First-principles data

Crystal, Symmetry, Method, Bulk modulus K [GPa]
hexagonal BaGeSb, "P-6m2, No. 187", PET-MAD-S 1.6 (machine-learned potential), 39
orthorhombic Ag2PbTe3, "Imm2, No. 44", PET-OMat-S (machine-learned potential), 35
OsInOCl4, C2/m, rVV10, 40
tetragonal Ag2CuAl, "P4mm, No. 99", PBEsol, 125
hexagonal ScTiN, "P-6m2, No. 187", HSE06, 140
tetragonal Ti2ZnSn, "P4/mmm, No. 123", PET-MAD-S 1.6 (machine-learned potential), 109
cubic MgInF6, "Fm-3m, No. 225", PBEsol, 68
Ba2Mg3Ge, R-3m, SevenNet-0 (machine-learned potential), 27